Simulation summary

Fe₂MnO₄ (Imma), transition: Curie / r2SCAN disordered spins, mean field / TC^MFA (disordered spins): 1091 K
hexagonal FeMnP, transition: Curie / PBE disordered spins, mean field / TC^MFA (disordered spins): 820 K
BaLaFe7 (R-3m), transition: Curie / PBE disordered spins, mean field / TC^MFA (disordered spins): 1398 K
Fe3CrO6 (R3), transition: Curie / r2SCAN disordered spins, mean field / TC^MFA (disordered spins): 927 K
AlFeMn₆Si₂ (I4/m), transition: Curie / r2SCAN disordered spins / TC^MFA (disordered spins): 1203 K
NbCoI₆ (Pc), transition: Curie / r2SCAN+U disordered spins / TC^MFA (disordered spins): 146 K
Mn₂GeTcO₆ (R3), transition: Curie / r2SCAN disordered spins, mean field / TC^MFA (disordered spins): 455 K
rhombohedral Y2Fe17 (R-3m), transition: Curie / r2SCAN disordered spins / TC^MFA (disordered spins): 2304 K